Calculated properties

Crystal, Case, Method, Remark, min. He ion impact energy for threshold recoil [eV], min. Ne ion impact energy for threshold recoil [eV], min. Ar ion impact energy for threshold recoil [eV], min. Kr ion impact energy for threshold recoil [eV], min. Xe ion impact energy for threshold recoil [eV], Critical electron-beam energy for recoil ejection [keV]
dimerized Si(100) (2×1) precovered with one H per dimer atom and loaded with an additional 2.5 HF per nm², "recoil ejection of F from the surface, kick along the outward normal to the F atom, which has 1 F-Si bond to the surface and is outermost, 1.18 nm² cell at 0 K", r2SCAN molecular dynamics, "this method missed its lab check on differences between elements' cohesive energies; may be off, as the trajectory didn't conserve energy well; from the kinematics of one elastic head-on hit from behind, so not a sputtering threshold", 8.66, 4.98, 5.70, 8.26, 11.3, 41.4
(110)-oriented molybdenum with 1.2 × 10¹⁴ chlorine atoms/cm² added to its bare surface, "recoil ejection of Cl from the surface, kick along the outward normal to the Cl atom, which has 3 Cl-Mo bonds to the surface and is outermost, 0.84 nm² cell at 0 K", r2SCAN molecular dynamics, "this method missed its lab check on differences between elements' cohesive energies; from the kinematics of one elastic head-on hit from behind, so not a sputtering threshold", 12.4, 4.88, 4.53, 5.40, 6.74, 68.4